DFT results

1. rhombohedral RhCoS3 (space group R-3): QSGW with the vertex least direct gap by QSGW with the vertex 0.52 eV